First-principles data

crystal & system & theory & remark & closest approach of the molecule's C to any surface Mo atom [Å] & Mo height of the precursor above the pristine layer's top heavy atom [Å] & Bader net charge of the adsorbate [e] \\
\hline
clean Mo(110) surface & Mo(CO)6 adsorbed on a full inhibitor layer of benzenethiol (bound by PhSH → C6H5S* + ½ H2; 2.0 per nm²), less one molecule per cell,, 1.54 nm² supercell & r2SCAN+rVV10 & the adsorbed molecule has taken so much charge that it has all but reacted & 2.15 & 0.2 & -3.46 \\